Computed values

α-cristobalite SiO2 (101) with silanol number α_OH = 4.9 nm⁻² (single silanols), Y atom (bonded to 15 C, and to O of the surface) of intact adsorbed Y(MeCp)3, 0.61 nm⁻² coverage | r2SCAN+rVV10 | shortest bond length Y-C 2.65 Å | longest bond length Y-C 2.79 Å | bond length Y-O (to the surface) 2.47 Å | height above the adsorbate-free surface's top heavy atom 2.4 Å